Simulation summary

compound	space group	system	method	remark	result
CdGa2S3Se	P1	-	SevenNet-l3i5 (machine-learned potential)	-	polycrystalline shear modulus in the Voigt-Reuss-Hill approximation 17.80 GPa; polycrystalline Young's modulus (Hill) 45.49 GPa; Poisson's ratio (Hill) 0.278; vL (polycrystal) 3.741 km/s; transverse elastic wave velocity in the polycrystal 2.075 km/s; θD from elastic constants 236.9 K
ordered HgS0.25Se0.25Te0.5	P3m1	-	PET-OMAD-S (machine-learned potential)	without LO-TO splitting	highest optical phonon frequency at Γ 246 cm^-1
Ti6O	P-31m	-	PET-OMat-S (machine-learned potential)	-	wavenumber of the lowest-lying optical phonon at the Brillouin zone centre (negative if imaginary) 149.8 cm^-1
Sr2GaO4	I4/mmm	-	HSE12s	doubtful: the average over energy may be far from the value at the Fermi level itself, and can even change the other way	mean density of states in a window of roughly ±0.2 eV centred on EF 0.750 states/eV per atom
VNb2CN2	Amm2	on the lattice of TaNb2CN2	PBEsol	-	mean density of states in a window of roughly ±0.2 eV centred on EF 0.560 states/eV per atom; polarization-averaged intraband plasma energy 3.269 eV; ρ0λ averaged over transport directions 13.77 10⁻¹⁶ Ω m²
ordered InGaTe2.5Se0.5	Cm	-	PET-OMat-S+D3(BJ) (machine-learned potential)	-	bulk elastic modulus 28 GPa
GaVO4 (gallium orthovanadate)	Cmcm	-	PBEsol+DMFT	-	theoretical band gap 3.85 eV
Ba2Ca2P2O	I4/mmm	-	MACE-MPA-0 (machine-learned potential)	-	heat of formation -1.70 eV atom⁻¹
TiRhZn	P-3m1	-	MACE-MPA-0 (machine-learned potential)	without LO-TO splitting	highest optical phonon frequency at Γ 227 cm^-1
Ta2Mn	P2_1/m	-	PBEsol	-	theoretical band gap 0.00 eV
rock-salt tungsten monocarbide	-	on the lattice of TiC	r²SCAN-L	-	mean density of states in a window of roughly ±0.2 eV centred on EF 0.521 states/eV per atom
BaFe2PAs	I4mm	-	PET-OMat-S (machine-learned potential)	-	heat of formation -0.68 eV atom⁻¹